Simulation summary

## CuInAl2Ga2O8 (Imm2)
LDA results
remark: doubtful: it includes the strain energy of another functional's geometry
energy of mixing from CuInAl4O8 and CuInGa4O8 in the F-43m structure: 4.884 meV/atom

## CuInAlGa3O8 (R3m)
BEEF-vdW results
remark: doubtful: it includes the strain energy of another functional's geometry
energy of mixing from CuInAl4O8 and CuInGa4O8 in the F-43m structure: 4.122 meV/atom